First-principles data

Compound & Symmetry & Case & Functional & Remark & Result \\
\hline
Ge-Ge bond cleavage by HF in the germanium cluster model Ge(OH)F$_{2}$-GeH$_{3}$ in water & - & with 3 extra explicit water molecules and 1 M etchant, via an associative route & ωB97M-V/C-PCM//B3LYP-D4 & this method missed its lab check & G(reactant complex) − G(separated reactants) at 25 °C 26.1 kJ/mol; ΔG at 25 °C from the separated reactants to the first transition state (Ge–F bond formation with hydrogen transfer) 22.1 kJ/mol; G$_{rel}$ of the intermediate (adduct, 25 °C, separated reactants as reference) 25.3 kJ/mol; ΔG(TS2) vs. separated reactants (Ge-Ge breaks, H transfer, 25 °C) 201.5 kJ/mol; relative Gibbs energy of the post-reaction complex (25 °C, separated reactants as zero) 34.5 kJ/mol \\
diamond (C) & - & Na$_\text{C}$, charge -1, spin 1, about C2v symmetry, nucleus: C with 4 C at 1.52 to 1.54 Å, 3.65 Å from the atom with the most spin, mean of 6 alike & PBEsol on HSE06 geometries & not a gapped ground state in this method & isotropic ¹³C hyperfine coupling constant 3.92 MHz; ¹³C anisotropic hyperfine parameter b (A∥ = a + 2b) 0.68 MHz; Voronoi atomic spin population ρ 0.009 electrons \\
NiSi & Pnma & Be migration by the vacancy mechanism, on Si's site, paired with a vacancy of Si, axes b < a < c & optB86b-vdW on r2SCAN geometries & the same calculation in r2SCAN missed its lab check & diffusion activation energy at constant vacancy concentration 1.07 eV \\
the aqueous oxidation of the In-As bond of In(OH)2(H2O)-AsH2 (a cluster model of InAs) by H2O2 & - & 6 further explicit waters, etchant at 1 mol/L, multistep oxidation & ωB97M-V/C-PCM//B3LYP-D4 & this method missed its lab check; probably too high, as this functional overestimates saddles with a long O-O bond; includes the metal's uptake of water; the metal may hold too few waters & Gibbs free energy of TS2 (As–O bond formation, In–As and O–O bond cleavage, H transfer) relative to the separated reactants at 25 °C 77.2 kJ/mol \\
C-type Y$_{2}$O$_{3}$ & - & (F$_\text{O}$–Zr$_\text{Y}$) defect complex, charge -2, on the Y site with 6 O at 2.25 to 2.33 Å, atom: F with 4 Y at 2.30 to 2.41 Å and 5 O at 2.57 to 2.71 Å, part of the defect & PBEsol ΔSCF on r2SCAN geometries & such values missed their lab check, which had only other elements; the ground state's spin is unsure & F 1s core-level binding energy shift relative to substitutional F on the O site in charge state +1 -1.89 eV \\
ordered Hf$_{0.5}$Zr$_{0.5}$O$_{2}$ & No. 7 & Sr$_\text{Hf}$, polar orthorhombic phase, Hf and Zr in alternate (001) planes, charge -1, spin 1/2, about C1 symmetry, nucleus: O with 1 O at 2.08 Å, 2 Zr at 2.19 to 2.35 Å and 2 Hf at 2.20 to 2.25 Å, 2.08 Å from the atom with the most spin & r2SCAN on HSE06 geometries & this charge is never the stable one; in a test radical the isotropic part was over 25% off the all-electron value & isotropic hyperfine interaction with the oxygen-17 nucleus -87.5 MHz; axial component of the ¹⁷O hyperfine tensor, (A∥ − A$_{iso}$)/2 -58.3 MHz \\
NbP & I41md & free-standing 0.67 nm thick (100) film, 4 atomic layers, with 2.6 F atoms/nm² adsorbed in an ordered layer on the top face, 300 K, current along [001] & DFT-r2SCAN & not checked against measurements & ballistic conductance per unit width 2.14 G₀/nm; ballistic conductance normalised to cross-sectional area 0.248 ×10¹⁵ S/m²; per-area ballistic conductance ratio (G/A)/(G/A)_bulk 9.80; relative conductivity σ/σ$_{bulk}$ (constant-τ approximation, same τ for both) 8.43; G$_{bal}$/G$_{bal}$,clean along the same crystal direction 0.898 \\
reactant complex of the gas-phase ligand exchange Ti(N(CH3)2)4 + AlI3 → Ti(N(CH3)2)3I + Al(N(CH3)2)I2 & - & calculated as a singlet & PBE0-D3(BJ)//ωB97X-D3(BJ) & not checked against measurements & enthalpy relative to the separated reactants at 298 K -177.1 kJ/mol \\
a shorted capacitor of wurtzite ZnO (0001) between Zr-ended ZrN(111) electrodes & - & 8 cation planes thick, rock-salt ZrN strained to fit the film, single domain, at the interface that the polarization points toward & r2SCAN+rVV10 & not checked against measurements; an interface reacted; the film reconstructed here & O(film)–Zr(electrode) contacts per unit interface area 33.3 per nm²; shortest distance from a film oxygen atom to an electrode zirconium atom 2.19 angstrom; average O–Zr contact length (O in the film, Zr in the electrode) 2.19 angstrom \\
single In adatom on a clean TiN(111) slab terminated by Ti & - & - & transition-state theory on RPBE with rev-vdW-DF2's prefactor & the same calculation in r2SCAN+rVV10 missed its lab check on barriers; the program warned about an electronic state; the slab's magnetism may be an artefact; only a scale, as the barrier is under 3 kT & single-path hopping rate in the most favourable direction at 25 °C 9.8e+10 s⁻¹; single-path hopping rate in the most favourable direction at 100 °C 1.7e+11 s⁻¹; single-path hopping rate in the most favourable direction at 250 °C 3.3e+11 s⁻¹; single-path hopping rate in the most favourable direction at 400 °C 4.7e+11 s⁻¹ \\
Sc–O bond cleavage in ScCl$_{2}$(H$_{2}$O)-OSc(OH)$_{2}$(H$_{2}$O) (a cluster model of Sc$_{2}$O$_{3}$) by HF$_{2}$⁻ in aqueous solution & - & microsolvated by 3 extra waters, 1 mol/L etchant, metal binds the entering ligand first & ωB97M-V/SMD//B3LYP-D4 & this method missed its lab check; the change with temperature is unreliable; the metal has fewer neighbors than in many solids, so may react far more easily than its film; the metal may hold too few waters; ωB97M-V's barriers on metals are below measured ones; forms with a further bridge, which can be much lower, were left out & largest free energy barrier at 80 °C measured from the reactants or any preceding minimum 55.6 kJ/mol; log10 of the pseudo-first-order Eyring rate constant per bond in s⁻¹ at 80 °C and 1 mol/L etchant 4.6 \\
gaseous Se(SiH3) & - & name: (silyl)selenium & binary-encounter-Bethe (BEB) theory on G0W0 levels//ωB97X-D3(BJ) & this method missed its lab check & peak electron-impact total ionization cross section (TICS) 9.21 Å² \\
amorphous InZnO_x (In/Zn = 2/1) & - & Zn atom (bonded to 4 O; 2.98 Å from the defect) at interstitial H (charge +1; as a hydroxyl; nearest metals Zn at 2.4 Å, Zn at 2.6 Å, In at 2.7 Å, In at 2.9 Å and In at 2.9 Å) & DFT-r2SCAN & such values missed their lab check; a learned potential made the glass & nuclear quadrupole coupling constant C_Q of ⁶⁷Zn -23.1 MHz; asymmetry parameter η of the electric field gradient tensor 0.17 \\
sinoite (Si$_{2}$ON$_{2}$) & - & P$_\text{Si}$ & DFT-HSE06 & the host's gap may be too narrow; this method missed its lab check & trap level E$_{t}$ − E$_{v}$ (-1/-3) 5.85 eV; trap depth E$_{c}$ − E$_{t}$ (-1/-3) 0.75 eV \\
β-Si$_{3}$N$_{4}$ & - & (Mg$_\text{Si}$–Si$_\text{N}$) defect complex, nitrogen site having 3 silicon neighbours, mean distance 1.73 Å, excess of spin-up over spin-down worth 1 μB at charge +2 and 0 μB at charge +1, charge +2 relaxed to a metastable form & DD-r2SCAN & such values missed their lab check & relaxation energy in charge state +2, from the equilibrium geometry of charge state +1 1.17 eV; Huang–Rhys factor on the q = +2 potential energy surface, starting from the q = +1 structure 19; effective phonon energy at charge +2, +2/+1 configuration coordinate 56 meV; relaxation energy in charge state +1, from the equilibrium geometry of charge state +2 1.28 eV; Huang–Rhys factor on the q = +1 potential energy surface, starting from the q = +2 structure 22; effective phonon energy at charge +1, +2/+1 configuration coordinate 52 meV \\
gas-phase dissociative ionization e⁻ + V(vinyl)4 → V(vinyl)3 + C2H3⁺ + 2 e⁻ & - & - & r2SCAN-D4//ωB97X-D3(BJ) & not checked against measurements & thermodynamic threshold energy at 0 K 10.97 eV \\